First-principles data

| formula | method | √⟨u²⟩ per Cartesian component for Cr at 0 K [Å] | √⟨u²⟩ per Cartesian component for Se at 0 K [Å] |
|---|---|---|---|
| 1T-CrSe₂ | r2SCAN+rVV10 | 0.049 | 0.044 |